Calculated properties

formula & symmetry & system & functional & remark & result & expt. \\
\hline
monoclinic ordered Ga$_{0.125}$Al$_{0.875}$N & Cm, no. 8 & As incorporated on the Ga sublattice (AsGa), an ordered alloy & G0W0 from r²SCAN + r²SCAN relaxation energies & the host's gap may be too narrow; not converged with the cell's size; not checked against measurements & (2+/0) defect level above the top of the valence band 3.49 eV & - \\
monoclinic InGaZnO$_{4}$ & P2/m, no. 10 & Al–vacancy defect pair (AlZn–VZn), Ga and Zn ordered in rows, charge 0, spin 1/2, about C1 symmetry, nucleus: Ga with 5 O at 1.87 to 2.17 Å, 1.9 Å from the atom with the most spin & HSE & this charge is never the stable one & e²qQ/h for ⁶⁹Ga -11.6 MHz; nuclear quadrupole coupling asymmetry η 0.65; site spin magnetisation (Voronoi-cell integration) -0.009 electrons; s-orbital spin population in the atom's PAW sphere -0.006 electrons; p-orbital spin population in the atom's PAW sphere -0.010 electrons; integrated d spin density inside the atomic PAW sphere 0.002 electrons & - \\
amorphous In-Ga-Zn-O (In:Ga:Zn = 3:1:2) & - & In atom (neighbours O at 2.06, 2.12, 2.16 and 2.18 Å; H at 1.87 Å; nearest metal Zn at 3.08 Å; 1.87 Å from the defect) at an O vacancy holding one H (charge +1; as H on metal; the missing O was bonded to 3 In; nearest metals In at 2.1 Å, In at 2.2 Å, In at 2.6 Å, Zn at 3.3 Å and Zn at 3.5 Å) & HSE06 ΔSCF on r²SCAN geometries & not checked against measurements; a learned potential made the glass; without the cell's charged background, about 0.2 eV higher per unit of positive charge & In 3d core-level binding energy shift relative to the In average in the defect-free film -0.07 eV & - \\
amorphous In-Ga-Zn-O (In:Ga:Zn = 1:3:2) & - & O atom (bonded to 2 In, 1 Ga and 1 Zn; 3.31 Å from the defect) at an O vacancy (charge 0; the missing O was bonded to 2 In, 1 Ga and 1 Zn; nearest metals In at 1.4 Å, Ga at 1.6 Å, In at 2.5 Å, Zn at 2.6 Å and Ga at 3.7 Å) & r²SCAN & not checked against measurements; a learned potential made the glass; with the core hole its sign may differ & initial-state O 1s core-level binding energy shift relative to the O average in the defect-free film 0.06 eV; defect-induced initial-state shift in the O 1s binding energy of the same atom -0.20 eV & - \\
Y,Ga-codoped t-Hf$_{0.5}$Zr$_{0.5}$O$_{2}$ (P42/nmc) with 3.12% Y and 3.12% Ga on the cation sublattice and 1.56% of O sites vacant for charge compensation & - & stress-free, one quasi-random Hf15Zr15YGaO63 cell & r²SCAN & the same calculation in r2SCAN+rVV10 missed its lab check; the tetragonal cell is distorted, and is tetragonal only on average; linear only in small fields & mean static dielectric constant at fixed strain 41.8; lowest principal static dielectric constant at constant strain 19.4; intermediate principal component of the static permittivity tensor (clamped) 45.1; largest principal low-frequency dielectric constant, clamped (fixed strain) 60.8 & - \\
vinyltrimethylsilane adsorbed on hydroxylated α-Al2O3(0001), with 15.3 bridging OH per nm² & - & coverage 0.73 per nm², intact & r²SCAN+rVV10 & - & deformation energy of the substrate 0.01 eV; molecular deformation energy on adsorption 0.03 eV; interaction term of the adsorption energy, with adsorbate and surface in their deformed geometries -0.62 eV; nonlocal dispersion contribution to the adsorption energy -0.35 eV & - \\
amorphous In-Ga-Zn-O (In:Ga:Zn = 4:1:1) & - & O atom (bonded to 3 In and 1 Zn; 3.50 Å from the defect) at an O vacancy (charge 0; the missing O was bonded to 1 In and 2 Ga; nearest metals Ga at 1.4 Å, In at 1.9 Å, Ga at 2.0 Å, In at 3.5 Å and In at 3.6 Å) & LAK on r²SCAN geometries & such values missed their lab check; a learned potential made the glass & ¹⁷O quadrupole coupling constant (C_Q) 2.73 MHz & - \\
Cu adatom (single) on Cu(100), top layer Cu_3Ti in composition & - & - & RPBE & not checked against measurements; the added element's arrangement is assumed & lowest-barrier direction's hop activation energy 0.466 eV; E$_{exch}$, barrier for swapping with a top-layer atom 0.292 eV & - \\
Si at the coincidence interface of Rh(111) with Ta-terminated WC-type TaN(0001) & - & one solute atom per 1.00 nm², matched at 16:13 surface cells, rotated by 13.9°, TaN strained by 1.5% and 1.5% & GGA-PBEsol & the same calculation in r2SCAN missed its lab check; an idealized interface, with no sites tried inside the TaN; the conductor would break within itself first & Δ(2γ_int) per solute atom in the Rice-Wang model, solute on the Rh fracture surface (negative = embrittling) -0.61 eV & - \\
adsorbed TiCl$_{4}$ on a bare monoclinic ZrO$_{2}$ (001) surface & - & coverage 0.93 per nm², intact & r²SCAN+rVV10 & not checked against measurements; the surface is metastable, as it has a lower form; at best metastable, as a reacted form is lower in r2SCAN+rVV10 & adsorption energy, negative when adsorption is favourable -3.04 eV & - \\
B1 ZrN & - & - & r²SCAN+rVV10//rev-vdW-DF2 & not checked against measurements & ΔH$_{f}$ -2.03 eV atom⁻¹ & formation enthalpy = -365.5 kJ/mol (B1) \\
Cu substituting for Rh at the Σ3 (111)[1-10] symmetric tilt grain boundary in CsCl-type RhAl & - & one solute atom per 0.61 nm² & r²SCAN & not checked against measurements; the solute relaxes over 1 Å off that site & impurity segregation energy at the most favourable site with respect to a substitutional lattice site in bulk RhAl (negative = exothermic) -0.55 eV & - \\
reaction Rh(acac)(cod)* + O* → Rh(cyclo[CCH2CH2CHCHCH2CH2CH])(acac)* + OH* on Rh(211) & - & acac: acetylacetonate, cod: 1,5-cyclooctadiene & rev-vdW-DF2 & - & d(C–H) at the transition state for the bond being cleaved 1.29 Å; d(H–O) at the transition state for the incipient bond 1.41 Å; imaginary frequency of the transition state (magnitude, rigid slab) 1336 cm^-1; q$_{Bader}$(ads) at the TS -0.69 e; E$_{ZPE}$(TS) − E$_{ZPE}$(IS) -0.13 eV & - \\
gas-phase dissociative ionization e⁻ + HfCp2Cl → HfCp2⁺ + Cl + 2 e⁻ & - & - & PBE0-D3(BJ)//ωB97X-D3(BJ) & not checked against measurements & thermodynamic threshold (T = 0 K) 10.67 eV & - \\
tetragonal YRu$_{2}$P$_{2}$ & I4/mmm, no. 139 & r2SCAN structure & r²SCAN + SOC + Boltzmann transport with a constant mean free path & the same calculation in r2SCAN missed its lab check & 1/(e·abs(mean R$_{H}$)) at 295 K 1.47 ×10²² cm⁻³; μ$_{Hall}$/ℓ (T = 295 K, MFP ℓ in nm) 2.64 cm² V⁻¹ s⁻¹ & - \\
BHCl$_{2}$ adsorbate on Ru(0001) & - & - & RPBE//rev-vdW-DF2 & the same calculation in rev-vdW-DF2 missed its lab check & surface binding energy of the adsorbate, E$_{b}$ (negative if bound) -1.05 eV; formation energy relative to HCl(g), BH$_{3}$(g) and H$_{2}$(g) -2.66 eV & - \\